| formula | space group | case | method | remark | result |
|---|---|---|---|---|---|
| ZrPd14Bi intermetallic | P4/mmm, tetragonal | neutral Bi antisite on the Pd site (BiPd) (site 2 of 5), 32 atoms per supercell, pure elements as reference | PET-OMAD-S (machine-learned potential) | - | formation energy E_f -1.1 eV |
| Mg3Zn4S2Se5 | R3m, rhombohedral | - | HSE06 | - | calculated widest band gap in the vicinity of the Fermi level 2.679 eV; calculated highest occupied to lowest unoccupied eigenvalue gap 2.679 eV |
| Hf2Pt3S7Se3 | Cm, monoclinic | freestanding sheet, layer number N = 1 | HSE06+D3(BJ) | - | CBM effective mass 0.47 m₀ |
| Ir8Cu intermetallic | I4/mmm, tetragonal | (1 0 0)-oriented surface, film 16.2 angstroms in thickness | LDA | - | electron work function 4.7 eV |
| TiMoS2Te2 | P-6m2 | neutral S vacancy, 24-atom cell, from the pure elements | rev-vdW-DF2 | - | formation energy E_f 1.3 eV |
| YbFeGe (ytterbium iron germanide) | C2/m, monoclinic | - | r2SCAN | - | mean density of states in a window of roughly ±0.2 eV centred on E_F 1.810 states/eV per atom; near-E_F spin polarization -64.73 %; largest local magnetic moment (spin contribution) 2.739 μ_B |
| AuSn intermetallic | P4/mmm, tetragonal | (1 1 0)-oriented surface, film 9.7 angstroms in thickness | r2SCAN | doubtful | mean density of states in a window of roughly ±0.2 eV centred on E_F 0.376 states/eV per atom |
| Fe6PdNi5 | Cmmm | (010) surface, 10.6 Å film | MACE-MPA-0 (machine-learned potential) | - | surface energy σ 2.5 J/m² |